DFT results

compound & space group & theory & remark & net magnetic moment μ [μB/atom] \\
\hline
Fe$_2$B$_7$ & Pbam & r2SCAN & the magnetic order is undecided & 0.00 \\
AlSc$_3$C$_2$ & P6$_3$/mmc & r2SCAN & the magnetic order is undecided & 0.17 \\
Ti10Ga3Sb3 & P-62m & r2SCAN & - & 0.00 \\
ordered VW$_{0.5}$Mo$_{0.5}$ & Fm-3m & r2SCAN & - & 0.00 \\
ScBaO$_3$ & Pm-3m & r2SCAN & - & 0.20 \\
HfAg$_4$Te$_4$ & Pbam & r2SCAN & - & 0.00 \\
Sr$_3$B$_2$N$_4$ & Pm-3m & r2SCAN & - & 0.00 \\
BaPd2Sb2 & P4/nmm & r2SCAN & - & 0.00 \\
NiGeO$_2$ & P2$_1$ & r2SCAN+U & - & 0.00 \\
Cu$_9$Mn$_3$La$_2$As$_7$ & P-6 & r2SCAN & the magnetic order is undecided & 0.23 \\
ordered SnTe$_{0.5}$Se$_{0.5}$ & R-3m & r2SCAN & - & 0.00 \\
Ni$_2$N & P4/mmm & r2SCAN & - & 0.00 \\
SrZrSe3 & Pnma & HSE06+D3 & - & 0.00 \\
Y$_2$La$_2$BaO$_7$ & P4$_2$/mnm & HSE06 & - & 0.00 \\
InLa$_2$ & P-6m2 & r2SCAN & - & 0.00 \\
HfSe & P-6m2 & r2SCAN+rVV10 & - & 0.00 \\
MgGeN$_2$ & I-42d & r2SCAN & - & 0.00 \\
M'-YTaO4 & P2/c & r2SCAN & - & 0.00 \\
PdThTe2 & P3m1 & rev-vdW-DF2 & - & 0.00 \\
VHfF$_6$ & Fm-3m & r2SCAN & the magnetic order is undecided & 0.38 \\
SnNiLa$_2$O$_6$ & P2$_1$/c & r2SCAN & - & 0.00 \\
Mo$_2$MgLa$_4$O$_{12}$ & P-1 & r2SCAN+U & - & 0.00 \\
NdTh5 & P4/mmm & r2SCAN & 4f moments left out & 0.00 \\
PtSc$_3$Ge$_3$ & C2/m & r2SCAN & - & 0.00 \\